DFT results

With DFT-r2SCAN, we obtain for Pd2Sc3Si3 in Cmcm an electronic DOS at the Fermi energy of 0.38 per eV per atom.